Computed values

Cs2YbCl4 in I4/mmm by HISS => calculated largest gap near EF 3.466 eV, calculated HOMO-LUMO energy gap ΔEHL 3.466 eV
Pd5Au2Cu in I4/mmm by PET-MAD-S 1.6 (machine-learned potential) => G_Hill 44.11 GPa, VRH Young's modulus 120.8 GPa, c11 216.1 GPa, c12 106.2 GPa, c13 139.6 GPa, c33 191.2 GPa
Ta2Si3Ge in Amm2 by DFT (r2SCAN) => volume per atom 15 Å³ per atom
CoCrP₂(001) surface in #11, 5.8 Å film by r²SCAN+SOC => magnetization M 0.7 μ_B/atom
Cs₄RhO₄ in #12 by hybrid DFT (HSE06) => volume per atom 25 Å³ per atom
La₂AgAl₇ in #99, Zn_Al (site 4 of 5), 1 in 28 by hybrid DFT (HSE06) => DOS near EF (about ±0.4 eV) 0.250 states/eV per atom
Ti₅Ru in #123 by DFT (r2SCAN) => ΔEf -0.2 eV atom⁻¹
RhPtNi₂Ge₂ in #99, Rh_Ni×, 24-atom cell by DFT (r2SCAN) => mean outward displacement of first-shell atoms from the defect site 0.043 Å, maximum displacement of a host atom from its unrelaxed position 0.064 Å
Hg5ZnTe6 in P3m1, neutral Te vacancy (site 6 of 6), 48-atom cell by hybrid DFT (HSE06) => calculated largest gap near EF 0.423 eV, calculated HOMO-LUMO energy gap ΔEHL 0.423 eV
half-Heusler TiPtGe in #216, Ta_Ge, 1 in 8 by hybrid DFT (HSE06) (remark: doubtful: it includes the strain energy of another functional's geometry) => substitution energy 3.8 eV
Zr2NbCN2 in P-3m1 by optB88-vdW (remark: doubtful: it includes the strain energy of another functional's geometry) => ΔEf -1.5 eV atom⁻¹
Y₂CSe in #166 by DFT-LDA => DOS near EF (about ±0.4 eV) 0.132 states/eV per atom